compound & symmetry & system & method & remark & result \\
\hline
MgMo$_2$O$_4$ & Fd$\bar{3}$m & - & r2SCANh & - & largest atomic moment 1.58 μB; magnetisation 0.00 T \\
DyAsTe & Pnma & - & HSE06 & 4f levels left out & computed band gap 0.53 eV \\
Y$_2$Zr$_3$Ge$_4$ & Pnma & (101) surface & LDA & - & surface energy 1.69 J/m² \\
SrPtTeO$_6$ & P312 & - & r2SCAN & - & density 6.56 g/cm³; energy above competing phases -56 meV/atom; cohesive energy 4.55 eV/atom \\
NaBeSb & P6$_3$/mmc & - & r2SCAN & - & shear modulus 27 GPa; Young's modulus 65 GPa \\
Sr$_2$InGe$_3$ & P3m1 & - & r2SCAN & - & energy of formation -0.52 eV per atom \\
CdIn$_2$GeN$_4$ & I$\bar{4}$2m & O$_\text{N}$ center & a hydrogen-like model (on r2SCAN's band mass) & a hydrogen-like estimate & defect's donor level by HSE06, below the conduction-band bottom 0.01 eV; defect's deepest level by HSE06, from the nearer band edge 0.01 eV \\
Hf2Sb3Te & Cm & - & r2SCAN & - & density 9.44 g/cm³; energy above competing phases 27 meV/atom; cohesive energy 4.35 eV/atom; states at Fermi level 0.40 per eV per atom \\
Ba$_2$Zn$_5$Ge$_3$ & P4mm & - & r2SCAN+rVV10 & - & density 6.43 g/cm³; energy above competing phases 21 meV/atom; cohesive energy 2.93 eV/atom; states at Fermi level 0.31 per eV per atom \\
BaGaAlO4 & C2 & - & r2SCAN & - & density 4.60 g/cm³; energy above competing phases 14 meV/atom; cohesive energy 5.71 eV/atom \\
SrSmGa3O7 & Cmm2 & (111) surface & r2SCAN & - & surface energy 1.23 J/m² \\
SrLa3MgAlO8 & Amm2 & - & HSE06 & - & computed band gap 4.20 eV \\